DFT results

| crystal | case | theory | remark | result |
|---|---|---|---|---|
| (0001)-oriented α-Al$_{2}$O$_{3}$ with its surface hydroxylated to 15.3 bridging OH per nm² | O atom (in a molecule with no bond to the surface; bonded to C; accepting 3 H bonds from O) of intact adsorbed hexafluoroacetylacetone (enol), coverage 0.73 per nm² | r²SCAN ΔSCF on r²SCAN+rVV10 geometries | its lab check passed, but had no case like this; at best metastable, as a reacted form is lower; less sure, as electrons probably drifted into a level that the hole pulls down; a charge-transfer final state, so the main line may lie higher | core-level O 1s binding energy (from the vacuum level of the adsorbate-free surface, calibrated to one measured line) 537.40 eV; core-level O 1s binding-energy shift (relative to the substrate's own line) 3.16 eV; final-state (screening) part of the O 1s shift (relative to the substrate's own line) -0.24 eV |
| TiN(001)/m-HfO$_{2}$(010)/TiN(001) stack | O atom (bonded to 1 Ti at 2.02 Å and 2 Hf at 2.02 to 2.09 Å; 2.7 Å from the defect's centre; 2.0 Å into the monoclinic HfO2(010) from the electrode's outer plane) at C on O's site (2.2 Å into the monoclinic HfO2(010) from the electrode's outer plane) in a stack | PBEsol ΔSCF on r²SCAN geometries | atoms' shifts narrowly missed their lab check; one small model of the interface; the stack has a lower, rebuilt form; includes a wider rearrangement of the stack; the oxide's binding energies are probably too high | core-level O 1s binding energy (from the Fermi level, calibrated to one measured line) 530.44 eV |